Calculated properties

| formula | space group | theory | remark | energy of mixing from PdNiP and CrNiP in the P-62m structure [meV/atom] |
|---|---|---|---|---|
| Cr2PdNi3P3 | Amm2 | PBEsol+SOC | doubtful: it includes the strain energy of another functional's geometry | -21.14 |